Calculated properties

We ran HSE on a slab cut parallel to the (110) plane of CrZn4 (≈13-Å-thick layer, film plane {210} in the underlying cubic frame) (remark: doubtful: the result may have an error that comes from the set-up or the analysis) and found that its highest spin moment of any atom is 3.854 μB.
When Tl2CrFCl3 in Immm, #71 is calculated with r²SCAN, the highest spin moment of any atom is 3.273 μB, the density of states N(E) averaged over approximately E_F ± 0.4 eV is 0.116 states/eV per atom and the spin polarisation near the Fermi level is 96.91 %.
We ran GGA-PBEsol on Re_Mg in wurtzite-derived Mg2PN3 (sublattice concentration 1/16) (remark: doubtful: two programs disagree under PBEsol) and found that its highest spin moment of any atom is 1.363 μB.
We ran HSE06+D3(BJ) on PVS4 in C2/m and found that its highest spin moment of any atom is 1.753 μB.
We ran MS0 on Bi_Te in Rb2KTeH in P4/mmm, #123 (sublattice concentration 1/8) (remark: doubtful: differences from other cells or methods may come from unequal k-meshes, smearings or other settings) and found that its highest spin moment of any atom is 0.330 μB.
We ran r²SCAN on FrCoBr3 in P63/mmc, #194 and found that its highest spin moment of any atom is 2.586 μB.
When FrMnF3 in Pm-3m, #221 is calculated with GGA-PBEsol, the highest spin moment of any atom is 4.357 μB.
We ran r²SCAN on the NiBi2O6(001) surface in P42/mnm, #136 (thickness t = 19.5 Å) (remark: doubtful) and found that its highest spin moment of any atom is 1.645 μB.
We ran r²SCAN on Nb_Ti in MgTiTa2O8 in C2, #5 (sublattice concentration 1/4) (remark: doubtful: differences from other cells or methods may come from unequal k-meshes, smearings or other settings) and found that its highest spin moment of any atom is 0.480 μB.
When V2Pd2AgAu in C2, #5 is calculated with WC (remark: doubtful: the run may have ended in a false, metastable or unconverged electronic or spin state), the highest spin moment of any atom is 0.001 μB.
We ran r²SCAN on a 2D form of MnCoO4 in C2/m, #12 (1-layer) and found that its highest spin moment of any atom is 2.678 μB.
When neutral Va_F in BaSrCu2S2F2 in P4mm, #99 (supercell of 32 atoms) is calculated with OFR2, the highest spin moment of any atom is 0.036 μB.
We ran r²SCAN on SrAgCrSe3 in P21/m, #11 and found that its highest spin moment of any atom is 3.108 μB.
When La4CoNi3O10 in P-1 is calculated with HISS, the highest spin moment of any atom is 1.739 μB.
When the CuCo2As2O8(001) surface in P-1, #2 (thickness t = 6.2 Å) is calculated with r2SCAN+rVV10, the highest spin moment of any atom is 2.589 μB.
When NaLa2FeO6 in R-3, #148 is calculated with PBEsol+SOC, the highest spin moment of any atom is 2.321 μB and the largest magnitude of the atomic orbital moment μ_L is 0.003 μB.
When B_Ge in Zn2GeO4 in I41/amd, #141 (sublattice concentration 1/4) is calculated with vdW-DF2, the highest spin moment of any atom is 0.147 μB.
We ran GGA-PBEsol on the hexagonal Gd2O2S(11-20) surface (thickness t = 7.6 Å) and found that its highest spin moment of any atom is 6.829 μB.
When BaIrSbO6 in P312, #149 is calculated with BLYP, the highest spin moment of any atom is 1.043 μB.
When Na_Ni in Ba3NiO4 in R-3c, #167 (sublattice concentration 1/4) is calculated with r²SCAN (remark: doubtful: the run may have ended in a false, metastable or unconverged electronic or spin state), the highest spin moment of any atom is 1.494 μB.
We ran GGA-PBEsol on the Cr6Rh5Pt(001) surface in Immm, #71 (thickness t = 16.7 Å) (remark: doubtful: the cells may be in different spin or electronic states, so their differences needn't come from the stated change) and found that its highest spin moment of any atom is 2.583 μB.
When Ag_Cu in CuMnBr6 in C2/m, #12 (sublattice concentration 1/4) is calculated with rVV10, the highest spin moment of any atom is 2.922 μB.
When the GdSeO3Cl(010) surface in Pnma, #62 (thickness t = 3.5 Å) is calculated with HSE, the highest spin moment of any atom is 6.910 μB.
We ran r²SCAN on the MnZn2N3(100) surface in Cmc21, #36 (thickness t = 14.1 Å) (remark: not the ground state) and found that its highest spin moment of any atom is 1.767 μB.